DFT results

Formula  Space group  Case  Theory  Theoretical band-gap energy [eV]
YScAu2Ge2  P3m1  (11-20) surface, 8.7 Å film  rev-vdW-DF2  0.00
As1 N1 Pd1  P2_13, cubic  -  HSE  0.41
Pd2Ge  I4/mmm  (100) surface, 13.9 Å film  HSE  0.00
Cl2 Hg1 O2 Pb2(010) surface  C2/m, monoclinic  film thickness 9.7 Å  sX-LDA  3.36
I6 Mg2 Mn1  P-31m, trigonal  -  SCAN+rVV10  2.62
MgAu5Cu4  P4/mmm  -  HSE  0.00
Ir8Pd  I4/mmm  (001) surface, 7.7 Å film  r²SCAN  0.00
Al2 Fe3 Si1(10-10) surface  P6_3/mmc, hexagonal  film thickness 4.1 Å  HSE  0.00
As1 Se3 Sn1  P6_3mc, hexagonal  freestanding sheet, 2 layers thick  HSE06+D3(BJ)  0.00
Cu1 Pt1 Sc1  I4mm, tetragonal  -  HSEsol  0.00
Ti3TaRu2  P4/mmm  (110) surface, 4.3 Å film  HSE  0.00
Ca2MgS3  Immm  (001) surface, 11.6 Å film  DFT-LDA  2.37